Simulation summary

Crystal  Space group  Case  Method  Change in net magnetic moment per vacancy [μB]
monoclinic Rb2CoWTe2O12  C2/m  neutral oxygen vacancy (VO)  r2SCAN+U  0.00
trigonal Li6PuZr2N6  P-31m  neutral nitrogen vacancy (VN)  r²SCAN  1
cubic diindium trioxide  -  neutral indium vacancy (VIn)  r²SCAN  1
monoclinic Ag7Hg(AsO4)(SO4)Te2  P21  neutral silver vacancy (VAg)  r²SCAN  0.00
trigonal GaAl2Se3  P-3  neutral selenium vacancy (VSe)  r2SCAN+D4  0.00
monoclinic Cd2AlTaO6  P21/c  neutral oxygen vacancy (VO)  r²SCAN  0.00
orthorhombic W2NiPt3  Pma2  neutral nickel vacancy (VNi)  r²SCAN  0.00
Al2GeS  I-42d  neutral S vacancy  HSE  0.00
trigonal CsNbTeO6  P312  neutral oxygen vacancy (VO)  r²SCAN  0.00
tetragonal Li17Al17As4Se8S20  P-42m  neutral aluminum vacancy (VAl)  r²SCAN  3
rhombohedral SrSn2Bi  R-3m  neutral bismuth vacancy (VBi)  r²SCAN  0.00
orthorhombic Pd3Se  Cmcm  neutral selenium vacancy (VSe)  r²SCAN  0.00
Na5CuP2  P63/mmc  neutral Cu vacancy  r²SCAN  0.00
Sr2Ni2BN3  P4/mmm  neutral N vacancy  r²SCAN  -4.01
SrCa2MoO6  P-1  neutral O vacancy  r²SCAN  1.99
Sc4Ag3Ga  P4/mmm  neutral Ga vacancy  r²SCAN  0.00
cubic Cu6Zn7Al4Se16  I-43m  neutral zinc vacancy (VZn)  r²SCAN  0.00
monoclinic Zr11SnN16  Pm  neutral nitrogen vacancy (VN)  r²SCAN  0.00
trigonal SrGeTeO6  P312  neutral oxygen vacancy (VO)  r²SCAN  0.00
orthorhombic KLi2P  Pmmn  neutral potassium vacancy (VK)  r²SCAN  0.00
rhombohedral CuAu3Be4  R3  neutral copper vacancy (VCu)  r²SCAN  0.00
monoclinic sodium bismuth disulfide  C2/m  neutral bismuth vacancy (VBi)  r2SCAN+rVV10  0.00
rhombohedral PaZrC2  R-3m  neutral carbon vacancy (VC)  r²SCAN  0.00
cubic HgIn2Se2S2  F-43m  neutral indium vacancy (VIn)  r2SCAN+rVV10  0.96